Computed values

r²SCAN run on NbO-type MoN, (310) surface finished: surface energy = 2.08 J m-2
r2SCAN+rVV10 run on LiBi2Te4 (space group R-3m), (10-11) surface finished: surface energy = 0.33 J m-2
r²SCAN run on B2 TiFe, (210) surface, treated as non-magnetic finished: surface energy = 3.21 J m-2
r²SCAN run on ThZrO4 (space group P2/c), (111) surface finished: surface energy = 1.21 J m-2